Computed values

Formula & System & Method & Remark & ΔE$_{rxn}$ per molecule (vs uncoated surface + gas, negative if favourable) [eV] \\
\hline
adsorbate-free rutile-type TiO$_{2}$(110) & ordered monolayer of the sulfonic acid C10H5F17O3S (R-SO3H → RSO3* + H*, R = 1H,1H,2H,2H-perfluorodecyl, H* on a surface anion), grafting density 2.61 molecules/nm², 1 per simulation cell & r²SCAN+rVV10 on rev-vdW-DF2 geometries & not checked against measurements; sensitive to the slab's thickness & -3.27 \\